Calculated properties

crystal, space group, case, functional, remark, top optical phonon [cm⁻¹]
rubidium mercury indium fluoride RbHgInF6, "P312, No. 149", at the lattice parameters of RbHgScF6, DFT-PBEsol, without LO-TO splitting, 460